r2SCAN+rVV10 gives LiBe2F5 [Ccc2] an enthalpy of formation of -3.40 eV per atom.
r2SCAN with independent particles and HSE06's gap, at long wavelengths gives LuAgSe2 [P-421m] (gap: HSE06, wavelength: 589, thickness: 500) an index of refraction n(λ → ∞) at the independent-particle level of 2.77 and a long-wavelength birefringence in the independent-particle approximation of 0.071.
DFT-r2SCAN gives C1 Nb1 [No. 166] a calculated density of 7.76 g/cc, an energy relative to competing phases of 57 meV per atom, an E_coh of 7.61 eV per atom and a density of states at the Fermi level of 0.47 per eV per atom. In experiments on C1 Nb1 (cubic, Fm-3m), the cohesive energy is 8.17 eV per atom (atomization energy from thermochemical data at 298 K). In experiments on C1 Nb1 (face-centred cubic, Fm-3m), the density is 7.85 g/cm³.
DFT-PBEsol gives Lu2 S4 Y1 [No. 12] a V/N of 22.3 Å³ per atom.